Simulation summary

We ran TPSS on a neutral Ge-on-Sn antisite in Sn2Ge3 [I41] (30-atom cell) and found that its N(E) within ~0.4 eV of E_F is 0.063 states/eV per atom.
We ran r²SCAN+D3(BJ) on trigonal potassium titanium tantalum oxide K₃TiTa₂O₉ [P3̄m1] and found that its N(E) within ~0.4 eV of E_F is 0.370 states/eV per atom.
We ran HSEsol on vanadium replacing Zr (site 3 of 3) in rhombohedral zirconium tantalum tungsten carbide Zr₃TaWC₅ [R3m] (1 in every 12 substituted) and found that its N(E) within ~0.4 eV of E_F is 0.177 states/eV per atom.
When tetragonal intermetallic CaPtPdGa₂ [I4̄m2] is calculated with HISS, the N(E) within ~0.4 eV of E_F is 0.393 states/eV per atom.